Computed values

Calculations on the reaction Ru(EtCp)(dmpd) → C14H19Ru* + H* (by C-H scission; Ru(EtCp)(dmpd) = (2,4-dimethylpentadienyl)(ethylcyclopentadienyl)ruthenium) at a full inhibitor layer of butylphosphonic acid (bound by BuPO3H2 → PC4H10O3* + ½ H2; 5.7 per nm²), less one molecule per cell, on bare Ru(0001) (1.57 nm² cell) with optB88-vdW//r2SCAN+rVV10 (remark: not checked against measurements; a product has no bond to the surface, and might desorb; the reference layer relaxed to a lower form) yield a reaction energy from the separated reactants to the adsorbed products of 0.34 eV. With optB88-vdW//r2SCAN+rVV10, we obtain for the reaction PhNMe2 → C8H10N* + H* (by C-H scission; PhNMe2 = N,N-dimethylaniline) on bare Mo(110) slab (lateral cell area: 1.12 nm²) (remark: not checked against measurements) a reaction energy from the separated reactants to the adsorbed products of -3.53 eV.